Calculated properties

dangling bond on a Ga atom back-bonded to two As and one O, near the interface between Al2O3 and GaAs(001) terminated by Ga, 0.5 Å into the GaAs from interface 2, the lower cation-terminated (001) face of GaAs against Al2O3, total charge 0, reaction: Ga• + H2O → Ga-OH + H
functional: r2SCAN+rVV10
remark: one path at one site in one model; the released atom ends up bonded, not free; the products have a lower arrangement; not checked against measurements
energy of the final state with respect to the neutral dangling bond plus free H2O: -0.32 eV